At the hybrid DFT (HSE06) level, C18H11IN2O [P-1] shows a computed Eg^dir of 2.78 eV, a computed E_gap with SO coupling of 2.74 eV and a computed spin-orbit-corrected direct band-gap energy of 2.77 eV.
According to r2SCAN+rVV10 shifted to the HSE06 gap, TlBiSnS3 [P21/m] has a refractive index n for 589 nm light polarised at 23° to the c axis of 4.35, a n(589 nm) at 19° from the a axis of 4.65 and a nb(589 nm) of 4.89.
According to r2SCAN+rVV10, C10H10Cl4N6Zn [Cmc21] has a ⟨q_Bader⟩(Zn) of 1.15 e, a ⟨q_Bader⟩(C) of 0.71 e, a ⟨q_Bader⟩(N) of -1.33 e, a ⟨q_Bader⟩(H) of 0.25 e and a ⟨q_Bader⟩(Cl) of -0.70 e.
At the r2SCAN+rVV10 level, BaSr₃Ni₂ [C2/m] shows a DOS(EF) of 0.73 per eV per atom.
According to DFT (r2SCAN), ZrMn₆Ge₅Sb [P6̄m2] has a maximum local spin magnetic moment μ_spin within a sphere of 2.58 μ_B and a stabilization energy of the best altermagnetic state over the best competing magnetic state of -23 meV per magnetic atom.
At the r2SCAN with spin–orbit coupling level, C16H12N2NiO8S4 [P-1] shows a depth of the split-off band below the valence-band maximum of 0.17 eV, a VB spin splitting of 0.00 meV, a VB spin-splitting coefficient α of 0.00 eV Å, a conduction-band spin splitting of 0.00 meV and a conduction band spin splitting parameter αc of 0.00 eV Å.
At the DFT (r2SCAN) level, recoil-free γ-ray resonance absorption by ruthenium-99 in Y₂Co₂Ru [C2/c] shows a Ru Mössbauer shift δ (w.r.t. Ru metal) of 0.08 mm/s, a Ru Mössbauer quadrupole coupling constant e²qQ of -0.26 mm/s, a ruthenium electric field gradient (Vzz) of -3.31 ×10²¹ V/m² and an asymmetry parameter η of the Ru EFG tensor of 0.57.
According to DFT (r2SCAN), shandite-type Rh₃Pb₂Se₂ has a modulus of elasticity in shear of 42.9 GPa, an E of 111 GPa, a Poisson ratio of 0.29, a density of 10.4 g cm⁻³, a B of 88.1 GPa and a universal anisotropy index A^U of 0.13. Measurements on it find a density of 10.76 g/cm³ (calculated from X-ray cell).